DFT results

Calculations on trigonal Sn₃PtSe₈ [#164] (under biaxial strain of +1.6% in the (0001) plane) with r2SCAN+rVV10 yield a volume of 25.4 Å³ per atom.
Calculations on hexagonal W₂CO [#187] (at 15 GPa) with DFT-PBE yield a volume of 10.4 Å³ per atom.